First-principles data

At the r2SCAN+rVV10 level, tetragonal (P42/nmc) ZrO2:Be with Be at a cation-site fraction of 3.12% and compensating V_O at an O-site fraction of 1.56% (Zr31BeO63 SQS supercell, one configuration, matched to the polar phase's (001) plane at +2% biaxial strain, own lowest-energy orientation) (remark: the tetragonal cell is distorted, and is tetragonal only on average) shows an effective coordination number of Be of 3.9, a mean bond length of Be of 1.677 Å, an effective coordination number of Zr of 6.0, a mean bond length of Zr of 2.133 Å, an effective coordination number of O of 3.0 and a mean bond length of O of 2.111 Å.
According to r2SCAN+rVV10, a periodic (001) heterostructure of alternating B1-phase MgO and BeO layers (alternating 2 and 2 cation layers, stress-free, space group P4/nmm) (remark: not checked against measurements; the rock-salt cell is probably only metastable; the structure is a saddle, not a minimum) has an effective coordination number of Be of 4.2, a largest displacement of Be from its ideal site of 0.13 Å and a largest displacement of O from its ideal site of 0.15 Å.
At the r2SCAN+rVV10 level, polar o-ZrO2 with 6.25% of the cations replaced by Be and 3.12% of the O sites left vacant as compensation (no applied stress, one SQS realization with cell contents Zr30Be2O62) shows an effective coordination number of Be of 3.0, a mean bond length of Be of 1.562 Å, an effective coordination number of Zr of 6.6, a mean bond length of Zr of 2.139 Å, an effective coordination number of O of 3.1 and a mean bond length of O of 2.081 Å.
According to r2SCAN+rVV10, polar orthorhombic (Pca21) ZrO2 with Be on 3.12% of the cation sites and compensating vacancies on 1.56% of the O sites (stress-free, one quasi-random Zr31BeO63 cell) has an effective coordination number of Be of 3.0, a mean bond length of Be of 1.564 Å, an effective coordination number of Zr of 6.6, a mean bond length of Zr of 2.141 Å, an effective coordination number of O of 3.3 and a mean bond length of O of 2.114 Å.